When WNbCo6 in P4/mmm, #123 (+2.4% biaxial strain in the (001) plane) is calculated with DFT (r2SCAN), the ε_⊥ (normal to the (001) plane) is -2.203 %.
We ran DFT (PBEsol) on Sn2Cu in Fm-3m, #225 and found that its bulk modulus B is 73 GPa.
When Sc2Se2Te in R3m, #160 is calculated with optB88-vdW, the atomic volume is 26.2 Å3/atom.
When W2S3Te in P3m1, #156 (-2.4% uniaxial strain along [1-100]) is calculated with PBE+D3(BJ), the harmonic mean of the directional hole effective masses is 0.836 m_0, the ΔE vs. the undeformed cell is 7.904 meV atom⁻¹ and the uniaxial tensile stress (negative in compression) is -5.590 GPa.